Simulation summary

compound; space group; case; functional; result
Au3InSb2; Cmcm, No. 63; -1% uniaxial strain along [100]; r2SCAN meta-GGA; "maximum first-shell bond length around indium 2.886 Å; average lateral strain 0.385 %"
Zn3As2; P-3m1; -; HSE06 hybrid DFT; density of states within about 0.2 eV of the Fermi energy 0.143 states/eV per atom